First-principles data

r2SCAN predicts that Ti2W5 (space group Fmmm) (-2.25% biaxial strain in the (001) plane, other dimensions held) has a density of states within about 0.2 eV of the Fermi level of 0.821 states/eV per atom, an energy relative to the unstrained cell of 32.77 meV/atom and a mean in-plane stress, positive in tension of -14.82 GPa.
OFR2 predicts that tetragonal Ni₃Cd (space group I4/mmm, no. 139) (same cell size and shape as Ni₃Ga) has a magnetic moment of 0.2 μB per atom.
PBEsol gives trigonal NbWCN (space group P3m1, no. 156) (at 3 GPa) a volume of 11 Å³ per atom.
PBEsol gives RhCo3Al4 (space group P4/mmm) (+2.25% uniaxial strain along [001]) a volume of 12 Å³ per atom.
PET-OMat-S+D3(BJ) (machine-learned potential) predicts that tetragonal AgNaIn₂Te₄ (space group I4̄, no. 82) has a bulk modulus of 32 GPa.
AM05 predicts that monoclinic Nb₂V₂Pt (space group Cm, no. 8) has a density of states within about 0.4 eV of the Fermi level of 1.167 states/eV per atom.
BEEF-vdW predicts that cubic Ba₂RuCdO₆ (space group Fm3̄m, no. 225) (same cell size and shape as Ba₂RuZnO₆) has a magnetic moment of 0.2 μB per atom.
PBEsol predicts that tetragonal HfMnGa (space group I4mm, no. 107) has an elastic constant C44 of 79.72 GPa, a Poisson's ratio (Hill average) of 0.308, a longitudinal speed of sound in a polycrystal of 4.785 km/s, a transverse speed of sound in a polycrystal of 2.520 km/s and an elastic Debye temperature of 339.8 K.
PBEsol gives tetragonal Pd₈Al (space group I4/mmm, no. 139) (at 3 GPa) a density of states within about 0.2 eV of the Fermi level of 1.052 states/eV per atom.
mTASK gives orthorhombic Ti₂CSn (space group Ama2, no. 40) a density of states within about 0.2 eV of the Fermi level of 0.680 states/eV per atom.
PBEsol gives orthorhombic V₂ZrTaW₄Si₄ (space group Amm2, no. 38) a density of states within about 0.4 eV of the Fermi level of 0.781 states/eV per atom, a shear modulus (Hill average) of 119.2 GPa, a Young's modulus (Hill average) of 306.1 GPa, a Poisson's ratio (Hill average) of 0.284, a longitudinal speed of sound in a polycrystal of 5.851 km/s and a transverse speed of sound in a polycrystal of 3.215 km/s.
HSE06 predicts that orthorhombic Ir₃Rh₃Pt₂Al₈ (space group Fmm2, no. 42) (Fmm2-type order, 57% pairs of dissimilar atoms) has a calculated band gap of 0.0 eV.
rVV10 predicts that monoclinic Si₂HCl₅ (space group P2₁/c, no. 14) (ε_[001] = +2.4%, uniaxial) has a hole mass (harmonic mean over directions) of 2.609 m_e, an energy relative to the unstrained cell of 0.465 meV/atom and a uniaxial stress, positive in tension of 0.239 GPa.
PBEsol+U gives monoclinic RbKAgP (space group P2₁/m, no. 11) a calculated band gap of 1.1 eV.
r2SCAN predicts that monoclinic Ca₂RuAu₃O₆ (space group C2/m, no. 12) has a volume of 15 Å³ per atom.
LDA gives tetragonal Mn₂SnSe₄ (space group I4̄2m, no. 121) (same cell size and shape as Mn₂GeSe₄) a largest spin moment on one atom of 4.203 μB.
LDA predicts that monoclinic VSSe (space group Cm, no. 8) has a density of states within about 0.2 eV of the Fermi level of 0.795 states/eV per atom, a spin polarisation near the Fermi level of -21.93 % and a largest spin moment on one atom of 0.603 μB.
PBEsol predicts that NbSbO5 (space group P4/nmm) has an elastic constant C33 of 142.8 GPa, an elastic constant C44 of 37.89 GPa, a Poisson's ratio (Hill average) of 0.331, a longitudinal speed of sound in a polycrystal of 5.629 km/s, a transverse speed of sound in a polycrystal of 2.828 km/s and an elastic Debye temperature of 390.9 K.
vdW-DF gives rhombohedral Na₅H₄F (space group R3̄m, no. 166) a calculated band gap of 3.9 eV.
r2SCAN gives WS3 (space group P21/c) an electron effective mass of 0.43 electron masses.
HSE06 predicts that TaFeAs (space group P-62m) (remark: doubtful: it relaxed to a cell whose proportions differ from the given one's by over 8%) has a lowest optical phonon at the zone centre (negative if imaginary) of 65.66 cm⁻¹.
LDA gives monoclinic Ge₃As₂Sb (space group C2/m, no. 12) (remark: doubtful: it includes the strain energy of another functional's geometry) a formation energy of 0.0 eV per atom.
PBEsol gives Co2Ge (space group Pnma) (remark: doubtful) a magnetic moment of 0.3 μB per atom.
MACE-MPA-0 (machine-learned potential) predicts that tetragonal HfPdAgAl (space group P4₂/mmc, no. 131) has a volume of 17 Å³ per atom.